Within HSE06+D3(BJ), trigonal I2Sr2Te (#164) is found to have a calculated width of the largest electronic gap close to E_F of 3.517 eV and a calculated energy of the lowest unoccupied state relative to the highest occupied state of 3.517 eV. A neutral vacancy on the indium sublattice (next to 4 P) in monoclinic Al2In3NP4 (#8) (30-atom cell) was studied in r²SCANh (remark: doubtful), where its calculated width of the largest electronic gap close to E_F equals 0.692 eV and its calculated energy of the lowest unoccupied state relative to the highest occupied state equals 0.692 eV. Within HSE, strontium replacing calcium in orthorhombic CaHf2O6Pb (#44) (1 in 4) is found to have a calculated width of the largest electronic gap close to E_F of 4.521 eV and a calculated energy of the lowest unoccupied state relative to the highest occupied state of 4.521 eV. Within HSE, neutral interstitial aluminum in monoclinic Al4O11Y4 (#6) (38-atom cell) is found to have a calculated width of the largest electronic gap close to E_F of 1.262 eV, a calculated energy of the lowest unoccupied state relative to the highest occupied state of 1.131 eV, a total spin magnetic moment of the cell of 1 μ_B and a largest single-site spin moment (m_max) of 0.071 μ_B. rhombohedral ordered Ga0.75Al0.25P0.625Sb0.375 (#160) was studied in HSE, where its calculated width of the largest electronic gap close to E_F equals 0.421 eV and its calculated energy of the lowest unoccupied state relative to the highest occupied state equals 0.421 eV. Ce substituting for Th in Rb2CaThSe4 (P2/m) (1 in 4) was studied in r²SCAN0, where its calculated width of the largest electronic gap close to E_F equals 2.894 eV and its calculated energy of the lowest unoccupied state relative to the highest occupied state equals 2.894 eV. orthorhombic LaMg2N4Ta (#31) was studied in LDA, where its calculated width of the largest electronic gap close to E_F equals 2.259 eV and its calculated energy of the lowest unoccupied state relative to the highest occupied state equals 2.259 eV. Within HSE, a neutral vacancy on the niobium sublattice in orthorhombic Br9Cs5Nb2S4 (#71) (40-atom cell) is found to have a calculated width of the largest electronic gap close to E_F of 1.409 eV, a calculated energy of the lowest unoccupied state relative to the highest occupied state of 1.409 eV, a total spin magnetic moment of the cell of 1 μ_B and a largest single-site spin moment (m_max) of 0.341 μ_B. Within HSE, phosphorus replacing sulfur in triclinic AgRb2S4Ta (#2) (1 in 16) is found to have a calculated width of the largest electronic gap close to E_F of 1.867 eV, a calculated energy of the lowest unoccupied state relative to the highest occupied state of 1.361 eV, a total spin magnetic moment of the cell of 1 μ_B and a largest single-site spin moment (m_max) of 0.414 μ_B. Within r²SCAN, radium replacing potassium in orthorhombic potassium tritelluride (#62) (1 in 16) is found to have a calculated width of the largest electronic gap close to E_F of 0.589 eV and a calculated energy of the lowest unoccupied state relative to the highest occupied state of 0.000 eV. Silicon replacing arsenic in monoclinic AsGa6P4Sb (#6) (1 in 4) was studied in BEEF-vdW, where its calculated width of the largest electronic gap close to E_F equals 0.332 eV and its calculated energy of the lowest unoccupied state relative to the highest occupied state equals 0.000 eV. A neutral vacancy on the potassium sublattice (8-fold site) in rhombohedral F6K4Pb (#167) (44-atom cell) was studied in CAM-B3LYP, where its calculated width of the largest electronic gap close to E_F equals 5.732 eV and its total spin magnetic moment of the cell equals 1 μ_B. S substituting for F (6-fold site) in CsNa2F3 (Immm) (1 in 15) was studied in HSE, where its calculated width of the largest electronic gap close to E_F equals 3.300 eV, its calculated energy of the lowest unoccupied state relative to the highest occupied state equals 1.931 eV, its total spin magnetic moment of the cell equals 1 μ_B and its largest single-site spin moment (m_max) equals 0.735 μ_B. Selenium replacing germanium (site 1 of 2) in orthorhombic germanium disulfide (#43) (1 in 12) was studied in DSH, where its calculated width of the largest electronic gap close to E_F equals 3.377 eV and its calculated energy of the lowest unoccupied state relative to the highest occupied state equals 3.377 eV. In the lab, undoped GeS2 (amorphous) shows an optical gap of 3.15 eV. Within HSE, Mn substituting for Ag (4-fold site) in Ag6SiSO8 (I41/amd) (1 in 12) (remark: doubtful: the moment doesn't fit the electron count, so bands are partly filled on this k-mesh) is found to have a calculated width of the largest electronic gap close to E_F of 0.676 eV, a calculated energy of the lowest unoccupied state relative to the highest occupied state of 0.000 eV, a total spin magnetic moment of the cell of 5 μ_B and a largest single-site spin moment (m_max) of 4.604 μ_B. Within HSE, germanium replacing indium (site 2 of 7) in rhombohedral AsIn7P6 (#160) (1 in 21) is found to have a calculated width of the largest electronic gap close to E_F of 0.444 eV and a calculated energy of the lowest unoccupied state relative to the highest occupied state of 0.000 eV.